Formula & Space group & System & Method & Remark & Result \\
\hline
LiMnRhO4 (lithium manganese rhodium oxide) & Imma & under uniaxial strain of +2% in the [100] direction & PBEsol & - & orientationally averaged effective hole mass (harmonic average) 1.546 m₀; maximum spin magnetic moment on a single atom 2.465 μ_B; elastic strain energy 2.383 meV atom⁻¹; uniaxial tensile stress (negative in compression) 3.818 GPa \\
InGaS2 & - & sheet & LDA & doubtful & orientationally averaged effective hole mass (harmonic average) 2.295 m₀ \\
Sr3HfTi2O9 (strontium hafnium titanium oxide) & P4/mmm & ε = +2.4% along [001], all other strain components zero & PBEsol & - & orientationally averaged effective hole mass (harmonic average) 1.665 m₀; elastic strain energy 7.095 meV atom⁻¹; uniaxial tensile stress (negative in compression) 7.618 GPa \\
YGa2N3 & Immm & - & PBEsol & doubtful & orientationally averaged effective hole mass (harmonic average) 0.622 m₀ \\
SnPtS4 & C2/m & - & LDA & doubtful & orientationally averaged effective hole mass (harmonic average) 0.558 m₀ \\
SrTiO3 & P63/mmc & - & r2SCAN & - & orientationally averaged effective hole mass (harmonic average) 1.513 m₀ \\
ordered MoSe1.5Te0.5 & Pmn21 & - & LDA & - & orientationally averaged effective hole mass (harmonic average) 1.001 m₀ \\
GeSb2Te4 & - & nanosheet, in-plane ε_xx = ε_yy = +1.5% & PBEsol & doubtful: the gap is so narrow that the bands may be inverted & orientationally averaged effective hole mass (harmonic average) 0.266 m₀ \\
Bi2S3 (bismuth sulfide) & - & nanosheet, in-plane ε_xx = ε_yy = -1% & LDA & - & orientationally averaged effective hole mass (harmonic average) 0.805 m₀; elastic strain energy 2.041 meV atom⁻¹; average in-plane stress (tensile positive) -1.023 N/m \\
ordered Sn1.5Ge1.5N4 & P-6 & under uniaxial strain of +1% in the [1-100] direction & PBEsol & doubtful & orientationally averaged effective hole mass (harmonic average) 1.728 m₀ \\
BaSrHf2O6 & P4/mmm & -2% uniaxial strain along [001] & PBEsol & doubtful & orientationally averaged effective hole mass (harmonic average) 1.209 m₀ \\
GeZnSi2O6 & R3 & - & mBJ & - & orientationally averaged effective hole mass (harmonic average) 1.764 m₀ \\
ordered SnGe1.5Si0.5N4 & Pm & - & GLLB-SC & doubtful & orientationally averaged effective hole mass (harmonic average) 1.893 m₀ \\
ordered Ge1.5Si1.5N4 & R3 & biaxially strained by +0.5% in the (0001) plane & PBE & doubtful & orientationally averaged effective hole mass (harmonic average) 1.453 m₀ \\
ordered GeS0.5Se0.5 & P21/m & (001)-plane biaxial strain: +3.6%, cell clamped out of plane & PW91 & doubtful & orientationally averaged effective hole mass (harmonic average) 0.683 m₀ \\
In2Ga5P7 & R3m & - & PBEsol & - & orientationally averaged effective hole mass (harmonic average) 0.234 m₀ \\
CrO (chromium oxide) & P42/mmc & (001)-plane biaxial strain: +1.6%, cell clamped out of plane & r2SCAN & doubtful & orientationally averaged effective hole mass (harmonic average) 4.483 m₀ \\
SiO2 & Cc & under uniaxial strain of -1.2% in the [010] direction & r2SCAN & doubtful & orientationally averaged effective hole mass (harmonic average) 2.339 m₀ \\
Na2O (sodium oxide) & Pn-3m & in the Ag2O lattice & r2SCAN & doubtful & orientationally averaged effective hole mass (harmonic average) 1.039 m₀ \\
ordered Ge0.125Si0.875C & P3m1 & - & GFN1-xTB (tight binding) & - & orientationally averaged effective hole mass (harmonic average) 0.956 m₀ \\
K3TaNb2O9 & Cm & +2% biaxial strain in the (100) plane & PBEsol & doubtful & orientationally averaged effective hole mass (harmonic average) 1.772 m₀ \\
Al3PAs2 & P3m1 & - & PBE+D3(BJ) & - & orientationally averaged effective hole mass (harmonic average) 0.278 m₀; G_Hill 42.41 GPa; Hill Young's modulus E_H 107.7 GPa; elastic stiffness constant C11 143.2 GPa; elastic stiffness constant C12 50.04 GPa \\
Na4P3Br3 & Imm2 & - & PBE & doubtful & orientationally averaged effective hole mass (harmonic average) 2.668 m₀ \\
PbS2O5 & P21/c & biaxially strained by +3% in the (001) plane & PBEsol & - & orientationally averaged effective hole mass (harmonic average) 1.733 m₀; elastic strain energy 2.254 meV atom⁻¹; avg. in-plane stress (+ = tension) 1.039 GPa \\